Simulation summary

compound  space group  case  method  remark  magnetic moment [Bohr magnetons per atom]
CoCu3Al  I4mm  -  HSE06  -  0.42
Hf2VS4Te2  C2/m  -  LDA  -  0.17
K2IrO4  C2/m  (001) surface, 11.6 Å film  HSE06  -  0.14
DyCuOSe (101) surface  P4/nmm  3.5 Å thick  r²SCAN  not the ground state; doubtful: the cell isn't fully relaxed  1.22
MnNi2Al3  P4/mmm  -  HSE12  -  0.56
MnNiS2O8  P-3m1  -  r²SCAN  -  0.58
FeCoPd2Mn2Ni2  P2/m  -  PBEsol  doubtful  0.36
PtNiF2 (11-20) surface  R-3m  8.4 Å thick  mBEEF  doubtful: the run may have ended in a false, metastable or unconverged electronic or spin state  0.37